Calculated properties

r2SCAN+rVV10 run on tetragonal SrSnSb2 in I4/mcm, #140 finished: electric field gradient (EFG) Vzz at strontium nuclei = 2.11 ×10²¹ V/m², Sr-site field-gradient asymmetry parameter = 0.00, magnitude of the Sr quadrupole coupling constant = 15.6 MHz, maximum strontium nuclear quadrupole resonance (NQR) frequency = 2.60 MHz, electric field gradient (EFG) Vzz at tin nuclei = 0.40 ×10²¹ V/m², Sn-site field-gradient asymmetry parameter = 0.00